Task: estimate the r2SCAN+rVV10 result for a neutral vacant phosphorus site in WO(P2O7) in C2/m (4i site at (0.34, 0, 0.95), P-rich conditions).
Answer: ΔE_f 11.56 eV

Task: estimate the DFT (r2SCAN) result for the (001) face of Co4GaAl3 intermetallic in Pmmm (CoAl-terminated, with CoAl and CoAl beneath).
Answer: work function 4.99 eV

Q: What does r2SCAN+rVV10 with HSE06 band edges give for oxygen incorporated on the antimony sublattice in CdGaSbSe in R3m (in the growth regime where the defect forms most readily)?
A: The ΔE_f(q = +1) with the Fermi energy at the VBM is 2.12 eV, the ΔE_f(q = -1) with the Fermi energy at the VBM is 3.41 eV, the ΔE_f(q = -2) with the Fermi energy at the VBM is 4.89 eV and the ΔE_f(q = -3) with the Fermi energy at the VBM is 5.99 eV.

Q: What does hybrid DFT (HSE06) give for Li on Zn's site next to a vacancy of In in InGaZnO4 in P2/m (an ordered alloy) (remark: Li_Zn–v_In(-4) may not be converged; Li_Zn–v_In can rearrange into a lower defect)?
A: The binding energy of the complex (positive if bound) for Fermi energy at the conduction band edge is -1.05 eV.

Task: estimate the r2SCAN+rVV10 with HSE06 band edges result for N on S's site in PdGeSeS2 in C2/m (site 4i at 0.13 0 0.96, in the growth that favours it most).
Answer: ΔE_f(q = 0) with the Fermi energy at the VBM 3.26 eV and ΔE_f(q = -1) with the Fermi energy at the VBM 4.05 eV

Q: What does DFT (r2SCAN) give for the (100) surface of SrAgAl6 in P4/mmm (ending in SrAgAl2 over 4 Al and, on the other side, ending in 4 Al over SrAgAl2)?
A: The γ_avg is 0.96 J m⁻² and the average isotropic surface stress (positive = tensile) is 1.8 N/m.

Task: estimate the DFT (r2SCAN) result for the (110) face of Zr2FePdBi2 intermetallic in I-42d (Zr2FePdBi2-terminated, with Zr2FePdBi2 beneath, from the bulk band edges).
Answer: ionisation energy 4.04 eV

Q: What does DFT (r2SCAN) give for the (10-11) face of LaCuO2 (lanthanum copper oxide) in P63/mmc (terminated by half a layer of La, with O beneath, from the bulk band edges)?
A: The ionisation energy is 3.37 eV.

Task: estimate the DFT (r2SCAN) result for the (10-11) face of WRu7 intermetallic in P-6m2 (terminated by 2 Ru, with WRu beneath).
Answer: work function 4.51 eV

Task: estimate the DFT (r2SCAN) result for a random solid solution of La0.375Bi0.625VO4 in I41/amd.
Answer: ⟨d_NN(La–O)⟩ 2.50 Å and ⟨d_NN(Bi–O)⟩ 2.46 Å

Q: What does r2SCAN+rVV10 give for PtSe2F in P-1?
A: The calculated lowest direct energy gap with spin–orbit effects is 0.72 eV.

Task: estimate the r2SCAN+U result for Bi4CoAl7O18 (bismuth cobalt aluminum oxide) in P2.
Answer: minimum Al–O interatomic distance 1.74 Å, minimum Co–O interatomic distance 1.91 Å and minimum Bi–O interatomic distance 2.15 Å

Task: estimate the DFT (r2SCAN) result for delafossite CuScO2 in R-3m.
Answer: E_hull 12 meV per atom, energy of cohesion 5.99 eV per atom and mass per unit volume 4.59 g cm⁻³

Q: What does r2SCAN+U give for the (10-1) surface of RbMnF4·H2O in C2/c (ending in H over HO)?
A: The perpendicular relaxation of the outermost hydrogen atoms away from the slab's central plane is -0.10 Å.

Task: estimate the r2SCAN with HSE06 band edges result for lithium incorporated on the cadmium sublattice in CdGeAsP in I212121.
Answer: (0/-) level relative to the valence band maximum 0.02 eV and (0/-) level's depth below the conduction band minimum 1.03 eV

Task: estimate the hybrid DFT (HSE06) result for antimony incorporated on the germanium sublattice in BeGeN2 in Pna21.
Answer: (+/-) level relative to the valence band maximum 3.74 eV and (+/-) level's depth below the conduction band minimum 1.29 eV